| formula | symmetry | system | theory | remark | result |
|---|---|---|---|---|---|
| Ag2O3 (silver(III) oxide) | #43 | vanadium incorporated on the silver sublattice, 1 in 12 | r2SCAN+rVV10 | - | substitution energy -7.41 eV |
| VPtB(001) surface | #63 | 10.2 Å film | SOGGA | - | density of states within about 0.2 eV of the Fermi level 0.823 states/eV per atom |
| Sc2IrAg | #123 | - | DFT-HSE06 | - | density of states within about 0.4 eV of the Fermi level 0.455 states/eV per atom |
| Fe4NiGa2 | R-3m | neutral C interstitial, 28-atom cell | DFT-PBEsol | doubtful | net spin moment of the cell 32.35 μB |
| La8AgCu2(110) surface | #12 | 5.0 Å film | DFT-HSE06 | - | density of states within about 0.2 eV of the Fermi level 1.215 states/eV per atom |
| ordered MoSSe0.5Te0.5 | #6 | - | TASK | - | hole mass (harmonic mean over directions) 1.016 m_e |
| Pb3Sn2S3Se2 | I4mm | (110) surface, 11.8 Å film | DFT-PBEsol | - | electron affinity 3.48 eV |
| Mn2Ge(001) surface | #139 | 6.1 Å film | DFT-HSE06 | doubtful | work function 4.36 eV |
| ordered Ta0.5Nb0.5Mo | #123 | - | PET-MAD-S 1.6 (machine-learned potential) | - | bulk modulus 166 GPa |
| Pd2AuAg2In2 | #12 | - | DFT-PBEsol | - | density of states within about 0.4 eV of the Fermi level 0.322 states/eV per atom |
| Ta3Ru4Al | R-3m | Mn substituting for Ta (8-fold site), 1 in 12 | DFT-PBEsol | - | density of states within about 0.4 eV of the Fermi level 0.649 states/eV per atom; largest spin moment on one atom 3.667 μB |
| Ba2SrMg | #99 | - | MACE-MPA-0 (machine-learned potential) | without LO-TO splitting | highest zone-center phonon 151 cm-1 |
| ordered MoVS3.5Se0.5 | #1 | - | optB86b-vdW | - | density of states within about 0.4 eV of the Fermi level 0.567 states/eV per atom |
| Ru3Ir2 | P-6m2 | - | rev-vdW-DF2 | - | density of states within about 0.4 eV of the Fermi level 0.890 states/eV per atom |
| CaAu6Zn6 | #12 | silver incorporated on the zinc sublattice (Ag_Zn) (site 2 of 2), 1 in 12 | DFT-r2SCAN | - | substitution energy 0.46 eV |
| Zr2TiTe6 | #12 | - | r2SCAN+rVV10 | - | formation energy -0.97 eV/atom |
| chalcopyrite copper gallium diselenide | - | chromium incorporated on the copper sublattice (Cr_Cu), 1 in 8 | vdW-DF2 | - | net spin moment of the cell 4.926 μB; largest spin moment on one atom 4.102 μB |
| ordered IrIn0.2Ga0.8(110) surface | #123 | 6.3 Å film | SevenNet-l3i5 (machine-learned potential) | - | surface energy 1.39 J/m2 |
| TaMo3ReS10 | #8 | freestanding sheet, 2 layers | r2SCAN+rVV10 | doubtful | electron affinity 4.90 eV |
| Nb5Te4 | #87 | - | DFT-PBEsol | - | density of states within about 0.4 eV of the Fermi level 0.609 states/eV per atom |
| W2MoS4Te2 | - | neutral molybdenum-on-tellurium antisite defect (Mo_Te) (next to 1 Mo and 2 W) in a sheet, 27-atom cell | SCAN | doubtful | electron affinity 3.52 eV |
| InAl2NP2(100) surface | #44 | 3.8 Å film | HSE12s | - | electron affinity 3.14 eV |
| Ba6Mg5Ag(100) surface | #65 | 9.0 Å film | DFT-HSE06 | doubtful: it includes the strain energy of another functional's geometry | surface energy 0.43 J/m2 |
| MgLa2YCo | #123 | neutral vacancy on the yttrium sublattice (V_Y), 30-atom cell | DFT-PBEsol | - | density of states within about 0.4 eV of the Fermi level 1.130 states/eV per atom |